| crystal | symmetry | system | measured | method | remark | result |
|---|---|---|---|---|---|---|
| Ba2SrTaO6 | C2/m, monoclinic | - | - | SevenNet-0 (machine-learned potential) | - | atomic volume 16.9 Å^3/atom |
| Pd12Au3Sb | P4/mmm, tetragonal | V_{Au}⁰ defect (site 1 of 2), 32-atom cell, from the pure elements | - | GAM | doubtful: it includes the strain energy of another functional's geometry | formation enthalpy 1.43 eV |
| stishovite (SiO2) | P42/mnm | (100) surface, 10.5 Å film | SiO2 (phase not stated): mean surface energy 0.287 J/m² (surface free energy in vacuo) | DFT (PBEsol) | - | γ_surf 1.29 J/m² |
| BaSrTe2 | R3m | Sb substituting for Te (site 2 of 2), 1 in 14 | - | r2SCAN+D4 | - | total magnetization of the cell 1 Bohr magnetons; largest local spin magnetic moment μ_spin 0.535 Bohr magnetons |
| YCoSi | P4/nmm, tetragonal | Sc_{Y} defect, 1 in 8 | - | MACE-MPA-0 (machine-learned potential) | - | substitutional energy 0.04 eV |
| Ba2SrS3 | - | (100) thin film, about 11 Å thick ({110} on the underlying cubic axes), with Ra for the outermost Ba | - | hybrid DFT (HSE06) | - | calculated electronic band gap 2.63 eV |
| paramontroseite VO2 | - | Hf_{V} defect, 1 in 8 | - | optPBE-vdW | doubtful: the cells may differ in a second way, such as a distortion that only some of them made, so their differences needn't come from the stated change | electronic density of states near the Fermi level (within about 0.4 eV) 0.509 states/eV per atom; largest local spin magnetic moment μ_spin 1.233 Bohr magnetons |
| Ba2Pd6SiAs | R-3m, rhombohedral | V_{Pd}⁰ defect, 30-atom cell, from the pure elements | - | DFT (PBEsol) | - | formation enthalpy 1.02 eV |
| Ti6V7 | R-3m, rhombohedral | - | - | r2SCAN+D3(BJ) | - | electronic density of states near the Fermi level (within about 0.4 eV) 1.725 states/eV per atom |
| Sr4Mg4GaSn3 | Pm, monoclinic | - | - | LAK | - | calculated electronic band gap 0.00 eV |
| TaSi2 | P3212 | Li substituting for Si, 1 in 18 | - | hybrid DFT (HSE06) | - | electronic density of states near the Fermi level (within about 0.4 eV) 0.218 states/eV per atom |
| Ta6VFe | I4/mmm, tetragonal | Ta_{Fe}⁰ defect, 32-atom cell | - | hybrid DFT (HSE06) | - | electronic density of states near the Fermi level (within about 0.4 eV) 0.884 states/eV per atom |